GGA-PBEsol run on BaRhZn2 in R3m finished: DOS near EF (about ±0.2 eV) = 0.509 states/eV per atom, Fermi-surface average of vF = 4.145 10⁵ m/s, G_VRH = 19.56 GPa, Hill Young's modulus EH = 52.63 GPa, second-order elastic constant C11 = 111.9 GPa, second-order elastic constant C12 = 62.33 GPa
HSE run on V5WRu4(110) surface in P4/mmm, 4.2 Å film (remark: doubtful) finished: DOS near EF (about ±0.2 eV) = 0.646 states/eV per atom
GGA-PBEsol run on YCu2Si2, (100) slab, about 8 Å thick, with Ag for the outermost Cu finished: DOS near EF (about ±0.2 eV) = 0.471 states/eV per atom
EV93 run on orthorhombic LaVO3(100) surface, 8.2 Å film (remark: not the ground state) finished: DOS near EF (about ±0.2 eV) = 0.481 states/eV per atom, spin polarization P close to the Fermi level = 100 %, largest local spin magnetic moment μ_spin = 1.797 μ_B
TASK run on NbMoSi(10-10) surface in P-62m, 11.9 Å film finished: DOS near EF (about ±0.2 eV) = 0.459 states/eV per atom
vdW-DF-cx run on Pt2AuCu(11-20) surface in P6_3/mmc, 6.9 Å film (remark: doubtful) finished: DOS near EF (about ±0.2 eV) = 0.615 states/eV per atom
r²SCAN run on Ca3Mg4(101) surface in I4/mmm, 7.4 Å film finished: DOS near EF (about ±0.2 eV) = 0.896 states/eV per atom
GGA-PBEsol run on CaPdBi(100) surface in Pnma, 11.1 Å film (remark: doubtful: the cells may differ in a second way, such as a distortion that only some of them made, so their differences needn't come from the stated change) finished: DOS near EF (about ±0.2 eV) = 0.489 states/eV per atom
GGA-PBEsol run on LaNiGe3(100) surface in I4mm, 8.7 Å film (remark: doubtful) finished: DOS near EF (about ±0.2 eV) = 0.295 states/eV per atom
LDA run on AuSb(110) surface in Fm-3m, 10.0 Å film finished: DOS near EF (about ±0.2 eV) = 0.673 states/eV per atom
optB88-vdW run on NbNi(110) surface in P4/mmm, 5.7 Å film finished: DOS near EF (about ±0.2 eV) = 1.025 states/eV per atom
BEEF-vdW run on ZrPd4Zn5(110) surface in P4/mmm, 8.7 Å film finished: DOS near EF (about ±0.2 eV) = 0.524 states/eV per atom
BEEF-vdW run on HfMoGe(001) surface in Pnma, 4.1 Å film finished: DOS near EF (about ±0.2 eV) = 0.938 states/eV per atom
MS0 run on Mg6Pt5Ag, (001) slab, about 14 Å thick ({101} on the underlying tetragonal axes), with In for the outermost Mg finished: DOS near EF (about ±0.2 eV) = 0.274 states/eV per atom
LDA run on Pb2RuBiO6(001) surface in P2_1/c, 16.6 Å film (remark: not the ground state) finished: DOS near EF (about ±0.2 eV) = 0.469 states/eV per atom, spin polarization P close to the Fermi level = 15.34 %, largest local spin magnetic moment μ_spin = 1.313 μ_B
GGA-PBEsol run on TiIn, (001) slab, about 10 Å thick ({10-10} on the underlying hexagonal axes), with Ga for the outermost In finished: DOS near EF (about ±0.2 eV) = 1.201 states/eV per atom, spin polarization P close to the Fermi level = -15.54 %, largest local spin magnetic moment μ_spin = 0.867 μ_B